Calculated properties

tetragonal silver perrhenate (AgReO<sub>4</sub>) in I4<sub>1</sub>/a, tetragonal
functional: G0W0@r2SCAN (with r2SCAN's spin-orbit coupling added)
calculated least direct gap by G0W0 with spin-orbit coupling: 3.89 eV
calculated excess of the least direct gap over the band gap by G0W0 with spin-orbit coupling: 0.15 eV

hexagonal ErOCl in P6<sub>3</sub>mc, hexagonal
functional: r2SCAN+rVV10
density: 6.55 g/cm³
energy above competing phases: -113 meV/atom